BaSe2 (I4/mcm) by r²SCAN+rVV10 -> bulk modulus 42 GPa
orthorhombic MgPd$_{8}$Sb$_{2}$(0 1 3) slab (#71) by r2SCAN -> surface energy 1.3 J/m^2
Li2MgSiTe3Se (Pna21) by r2SCAN -> bulk modulus 21 GPa
monoclinic Sb$_{2}$AsS$_{2}$ (#12) by HSE06 -> computed minimum direct band gap 0.88 eV, bandgap calculated with spin–orbit coupling (SOC) 0.63 eV